DFT results

When C on N's site next to a vacancy of O in Si2N2O (Cmc21) (charge 0, spin 1/2, about C1 symmetry, nucleus: Si with 1 O at 1.63 Å, 2 N at 1.72 to 1.73 Å and 1 C at 1.81 Å, 1.81 Å from the atom with the most spin) is calculated with HSE06 hybrid DFT, the integrated spin magnetization in the atom's Voronoi volume is 0.018 electrons, the s contribution to the site's PAW-sphere spin magnetisation is -0.004 electrons, the l = 1 component of the spin population in the atom's PAW sphere is -0.005 electrons and the Nd↑ − Nd↓ in the atom's PAW sphere is 0.009 electrons.
We ran transition-state theory on rev-vdW-DF2//r²SCAN+rVV10 on HfCl4 adsorbed on a full inhibitor layer of 3-hexyne (bound by hexyne → C6H9* + ½ H2; 3.2 per nm²) on bare Ru(0001) surface (in-plane cell area 1.57 nm², pressure of the gas 10 Pa) (remark: not checked against measurements; with estimated vibrations) and found that its common logarithm of the fraction of sites occupied by the intact molecule at equilibrium at 250 °C, disregarding reactions is -9.7.
When O-deficient orthorhombic Pca2_1 HfO₂ with uncompensated vacancies on 1.56% of the O sites ((111) film at +2% biaxial strain, Hf32O63 cell, uniform polarization reversal with the polar and spacer layers swapping roles) is calculated with GGA-PBEsol (remark: not checked against measurements; another path to the same state is lower), the activation barrier for ferroelectric switching is 72.6 meV per formula unit.
We ran r2SCAN meta-GGA on a Ga atom (bonded to 4 O; 3.77 Å from the defect) at an O vacancy holding one H (charge +1; as H on metal; the missing O was bonded to 3 In; nearest metals In at 2.1 Å, In at 2.2 Å, In at 2.6 Å, Zn at 3.3 Å and Zn at 3.5 Å) in amorphous mixed oxide of indium, gallium and zinc in the atomic proportions 3:1:2 (remark: such values missed their lab check; a learned potential made the glass) and found that its NQCC C_Q for Ga-71 is 24.5 MHz and its ηQ is 0.60.
We ran r²SCAN+rVV10 on an O atom (bonded to C, and to Ga of the surface) of intact adsorbed HCOOH on amorphous InGaZnO₄ with 6.9 OH groups/nm² (surface coverage 0.86 nm⁻²) (remark: one small patch, and a learned potential made the glass; the surface is metastable, as it has a lower form) and found that its d_O-C is 1.24 angstrom, its bond length between adsorbate O and surface Ga is 2.19 angstrom and its vertical offset Δz from the highest non-H atom of the pre-adsorption surface is -0.2 angstrom.
We ran DFT-LDA on Ga-doped monoclinic Hf₀.₅Zr₀.₅O₂ (P21/c) with Ga on 6.25% of cation sites and charge-compensating vacancies on 1.56% of O sites (lattice-matched to the polar phase's (001) plane under +3% biaxial strain, own minimum-energy orientation, cation disorder from a single Hf₁₅Zr₁₅Ga₂O₆₃ SQS) (remark: not checked against measurements) and found that its one third of the trace of the static dielectric tensor at fixed strain is 18.6, its low-frequency clamped dielectric constant normal to the film, long and twofold axes in-plane is 20.4, its ⟨ε∞⟩ is 5.05, its minimum principal static dielectric constant (clamped, constant strain) is 16.1, its intermediate principal static dielectric constant at constant strain is 19.3 and its maximum principal static dielectric constant, strain-clamped is 20.6.
We ran transition-state theory on rev-vdW-DF2//r²SCAN+rVV10 on tricarbonyl(trimethylenemethane)ruthenium adsorbed on a full inhibitor layer of trimethoxy(propyl)silane (bound by Si(nPr)(OMe)3 + H* → SiC5H13O2* + CH4O; 1.8 per nm²), less one molecule per cell, on TiN(111), with a full layer of O in the places of the next N, and H on one O in three (1.62 nm² cell, gas at 10 Pa) (remark: not checked against measurements; with estimated vibrations) and found that its common logarithm of the fraction of sites occupied by the intact molecule at equilibrium at 250 °C, disregarding reactions is -7.9.
We ran harmonic transition-state theory on rev-vdW-DF2 on the reaction CCC* → C2* + C* on Si-terminated PtSi(011) (axes b < a < c) (remark: this method missed its lab check on barriers; the surface itself rearranges; the barrier may be too low, as DFT didn't follow the whole path) and found that its log10 of the forward rate coefficient in s⁻¹ at 200 °C is -14.4, its log10 of the forward rate coefficient in s⁻¹ at 300 °C is -9.5 and its log10 of the forward rate coefficient in s⁻¹ at 400 °C is -6.0.